(010) TiRu3Al2 surface (No. 65), thickness t = 12.7 Å / DFT-r2SCAN / E_vac − EF 4.73 eV
HfTaSe2Te2 (No. 12) / rVV10 / enthalpy of formation -0.71 eV per atom
TaNb4Ga3 (I4/mcm) / DFT-PBEsol / enthalpy of formation -0.36 eV per atom
Ca6SnSiO2 (No. 139) / DFT-PBEsol / atomic volume 21.1 Å^3/atom
(110) HfPt2Au surface (No. 123), thickness t = 4.9 Å / DFT (LDA) (remark: doubtful: it includes the strain energy of another functional's geometry) / surface energy σ 1.61 J/m^2
(110) Sn4SeTe3 surface (No. 13), thickness t = 11.1 Å / MACE-MPA-0 (machine-learned potential) / surface energy σ 0.15 J/m^2
TaNb4CN4 (I4mm) / r2SCAN+SOC / density of states within about 0.2 eV of the Fermi energy 0.387 states/eV per atom
TaGaOCl4 (No. 5), freestanding sheet, 3-layer slab / r2SCAN+rVV10 / VBM depth below vacuum 7.16 eV